Simulation summary

Within r²SCAN, W3TiC4 (Pmm2) is found to have a density of states within about 0.2 eV of the Fermi level of 0.524 states/eV per atom.
TaTiN2 (Pmn21) was studied in LAK, where its density of states within about 0.2 eV of the Fermi level equals 0.430 states/eV per atom.
trigonal AgAuCu (P3m1, #156) was studied in r2SCAN-L, where its density of states within about 0.2 eV of the Fermi level equals 0.298 states/eV per atom.
Within MS1, trigonal Hf₂S₂Se₄V (P3m1, #156) (on the lattice of Hf2ZrS2Se4) is found to have a density of states within about 0.2 eV of the Fermi level of 0.264 states/eV per atom, a spin polarisation near the Fermi level of 80.35 % and a largest spin moment on one atom of 1.584 μB.
NiAl2 (Cmmm) was studied in MN15-L, where its density of states within about 0.2 eV of the Fermi level equals 0.365 states/eV per atom.
Within PBEsol, hexagonal NiRu₅ (P6̄m2, #187) is found to have a density of states within about 0.2 eV of the Fermi level of 0.967 states/eV per atom, a shear modulus (Hill average) of 175.4 GPa, a Young's modulus (Hill average) of 444.9 GPa, an elastic constant C11 of 572.2 GPa, an elastic constant C12 of 203.9 GPa and an elastic constant C13 of 181.3 GPa.
Within r²SCAN, tetragonal BaCuFeO₅Y (P4mm, #99) (remark: not the ground state) is found to have a density of states within about 0.2 eV of the Fermi level of 0.110 states/eV per atom, a spin polarisation near the Fermi level of 32.30 % and a largest spin moment on one atom of 3.779 μB.
hexagonal CInV₂ (P6₃/mmc, #194) was studied in r2SCAN+rVV10, where its density of states within about 0.2 eV of the Fermi level equals 0.622 states/eV per atom.
CrCu3 (Pm-3m) was studied in rMGGAC (remark: not the ground state), where its density of states within about 0.2 eV of the Fermi level equals 0.398 states/eV per atom, its mean Fermi velocity equals 5.582 10⁵ m/s, its spin polarisation near the Fermi level equals -16.42 % and its largest spin moment on one atom equals 3.752 μB.
Within BLYP, Heusler Co₂MnSi is found to have a density of states within about 0.2 eV of the Fermi level of 0.315 states/eV per atom, a mean Fermi velocity of 5.093 10⁵ m/s, a spin polarisation near the Fermi level of 99.53 % and a largest spin moment on one atom of 3.000 μB. Measurements on it find an ordered moment of 3.6 μB (L21, for Mn).
orthorhombic AlCuMg (Imma, #74) (at 15 GPa) was studied in r2SCAN+D3(BJ)-ATM, where its density of states within about 0.2 eV of the Fermi level equals 0.184 states/eV per atom.
hexagonal FeInO₃ (at 3 GPa) was studied in PBEsol (remark: not the ground state), where its density of states within about 0.2 eV of the Fermi level equals 0.673 states/eV per atom, its spin polarisation near the Fermi level equals -82.23 % and its largest spin moment on one atom equals 2.276 μB.
Within TPSS, Pd2InHf (P4/mmm) (on the lattice of Pd2InAl) is found to have a density of states within about 0.2 eV of the Fermi level of 0.684 states/eV per atom and a mean Fermi velocity of 4.601 10⁵ m/s.
Within LDA (VWN), orthorhombic CdZr₅ (Cmmm, #65) (remark: doubtful: the average over energy may be far from the value at the Fermi level itself, and can even change the other way) is found to have a density of states within about 0.2 eV of the Fermi level of 1.200 states/eV per atom.
Within PBEsol, orthorhombic AlCuPt₂ (Pmmm, #47) is found to have a density of states within about 0.2 eV of the Fermi level of 0.241 states/eV per atom, a mean Fermi velocity of 8.393 10⁵ m/s, a shear modulus (Hill average) of 83.91 GPa, a Young's modulus (Hill average) of 223.4 GPa, a Drude plasma energy (mean over directions) of 6.276 eV and a resistivity times mean free path, ρλ (mean over directions) of 11.91 10⁻¹⁶ Ω m².
Within r2SCAN+rVV10, orthorhombic CoHfNiSc (Amm2, #38) is found to have a density of states within about 0.2 eV of the Fermi level of 0.740 states/eV per atom and a mean Fermi velocity of 3.175 10⁵ m/s.